Simulation summary

| Formula | Symmetry | System | Functional | Remark | Net magnetic moment [μB/atom] | experimental value |
|---|---|---|---|---|---|---|
| monoclinic Cu3AlNi2O6 | C2/m | - | PBEsol | doubtful: it relaxed to a cell whose proportions differ from the given one's by over 8% | 0.17 | - |
| monoclinic FePO | P2_1/c | - | LDA | - | 0.33 | - |
| D022 VPd3 | - | -2% equibiaxial strain in (001) | r2SCAN | - | 0.27 | - |
| Heusler MnCo2Ge | - | under uniaxial strain of +1.6% in the [111] direction, other dimensions fixed | HSE06 | - | 1.43 | unstrained MnCo2Ge (L2_1, Fm-3m): saturation moment per atom = 1.21 μB |